Calculations on a neutral Hf vacancy (14-fold site) in Hf3InN [Cmcm] (30-atom cell, from the pure elements) with r²SCAN+D3(BJ)-ATM (remark: doubtful: it includes the strain energy of another functional's geometry) yield a formation energy of 2.7 eV.
With r²SCAN+SOC, we obtain for V_Rh⁰ (site 3 of 3) in Sr2Rh5Ge4 [Fmmm, No. 69] (33-atom cell, from the pure elements) (remark: doubtful: it includes the strain energy of another functional's geometry) a formation energy of 1.7 eV.